Simulation summary

According to r²SCAN, Sc3FeC3 (space group Cmcm) has a total magnetic moment per atom of 0.00 μB per atom.

According to r²SCAN, MnPd6Cu2 (space group C2/m) has a minimum Mn–Pd interatomic distance of 2.62 Å and a minimum Pd–Cu interatomic distance of 2.67 Å.

According to r²SCAN+rVV10, C30H20Cu4N2O16 (space group P-1) has a mean N Bader volume of 13.3 Å^3, a mean H Bader volume of 5.4 Å^3, a mean Cu Bader volume of 10.7 Å^3, a mean C Bader volume of 9.1 Å^3 and a mean O Bader volume of 14.8 Å^3.

At the r²SCAN level, MnNi2AuN (space group P4/mmm) shows a bulk elastic modulus of 195 GPa.

According to r²SCAN+rVV10, C14H9CuN6S (space group P-1) has an absolute value of the nuclear quadrupole coupling constant of sulfur of 35.0 MHz and a S NQR frequency ν_NQR (highest line) of 17.7 MHz.

At the r²SCAN+rVV10 level, C22H27Cl2NPb (space group C2) shows an electron DOS effective mass of 4.2 m₀, an electron effective density of states (Nc) at 300 K of 2.2e+20 cm⁻³, a ΔE to next CB of 0.03 eV, a hole eff. mass of 8.2 m₀, a m_h* (DOS) of 11 m₀ and an effective density of states for holes at T = 300 K of 9.2e+20 cm⁻³.

According to r²SCAN, LiLaAmSbO6 (space group P-1) has a site-resolved magnetic moment (Am) of 5.44 μ_B.

At the r²SCAN level, LiRhGeO4 (space group Imma) shows an elastic constant C44 of 103 GPa, an elastic constant C55 of 108 GPa and an elastic constant C66 of 60.4 GPa.

At the r²SCAN+rVV10 level, Tl2ZnGeSe4 (space group I-42m) shows a minimum Ge–Se interatomic distance of 2.38 Å, a minimum Zn–Se interatomic distance of 2.49 Å and a Tl–Tl nearest-neighbor distance of 3.22 Å.

According to r²SCAN+rVV10, ordered Cd0.25Zn0.75Te (space group P-43m) has a mean Cd Bader volume of 23.7 Å^3, a mean Zn Bader volume of 17.1 Å^3 and a mean Te Bader volume of 40.6 Å^3.

According to r²SCAN+rVV10, Zr3Te4 (space group P63/m) has a bulk elastic modulus of 50 GPa.

According to r²SCAN, LaRh2PdGa4 (space group R-3m) has a reflectance at 450 nm of 47 %, a reflectance at 550 nm of 49 %, a reflectance at 633 nm of 53 % and a reflectance at 650 nm of 52 %.

At the r²SCAN+U shifted to the HSE06 gap level, Sr6CaMn4O13 (space group P21) shows a direct-transition absorption onset at α = 1 × 10⁴ cm⁻¹ of 3.65 eV, a theoretical onset–gap separation (E_onset − E_gap) of 0.01 eV, a direct-transition absorption onset at α = 10 × 10⁴ cm⁻¹ of 4.47 eV, a 589 nm absorption coefficient due to k-conserving transitions of 0.00 per μm and a theoretical maximum power conversion efficiency of a 0.5 μm thick solar cell from direct absorption of 0.7 %.

According to r²SCAN+U+rVV10, Cs2KMn2Br7 (space group I4/mmm) has a hole eff. mass (ab plane) of 4.8 m₀ and a hole mass parallel to the c-axis of 4.8 m₀.

At the r²SCAN level, LaPd8Cu4 (space group I4/mmm) shows an interband imaginary permittivity ε″ at 0.5 eV of 67, an interband imaginary permittivity ε″ at 0.75 eV of 48, an interband imaginary permittivity ε″ at 1 eV of 34, an interband imaginary permittivity ε″ at 1.25 eV of 27, an interband imaginary permittivity ε″ at 1.5 eV of 25 and an interband imaginary permittivity ε″ at 2 eV of 20.

According to r²SCAN, Mg17Al11Sn (space group Cm) has a ΔE_f of -0.01 eV atom⁻¹.